| formula | symmetry | theory | net spin moment [μB per atom] |
|---|---|---|---|
| YRhN2 | R-3m, no. 166 | r²SCAN | 0.00 |